Simulation summary

Formula; Space group; Case; Method; Result
trigonal CSnO4; P-3m1; under 2 GPa; DFT-PBE; average volume per atom 17.7 Å3/atom
rhombohedral CdZnSn2O6; R3; -; DFT-PBE; direction-averaged hole mass mh (harmonic mean) 2.464 m0
rhombohedral Zr3Ge3N8; R3; +2.4% biaxial strain parallel to (0001); DFT-PBE; "lattice constant a 10.33 angstrom; lattice parameter c 6.397 angstrom; mass density 5.089 g cm⁻³; average nearest-neighbor distance ⟨dNN⟩ 1.927 angstrom; shortest bond length from N to its first coordination sphere 1.863 angstrom; longest N–neighbour distance in the first coordination sphere 2.092 angstrom"
monoclinic Ti4Ni4GeSi3; Pm; under 12 GPa; DFT-PBEsol; "longest Ge–neighbour distance in the first coordination sphere 2.582 angstrom; volume change -5.621 %"
cubic MgZnAl4O8; F-43m; -; DFT-PBE; theoretical lowest direct band-gap energy E_dir 4.309 eV
orthorhombic CsAuSe; Cmcm; +2.25% biaxial strain parallel to (001); DFT (r2SCAN); electron effective mass m* 0.38 m0
LiLaCr2O6; Pmc21; -; DFT (r2SCAN); theoretical gap between occupied and unoccupied bands at the sampled k-points (may overestimate the band gap, reported as 0 below 0.1 eV) 0.00 eV
tetragonal ordered Hf0.2Zr0.8O2; I4/m; -; SevenNet-0 (machine-learned potential); enthalpy of formation -3.35 eV per atom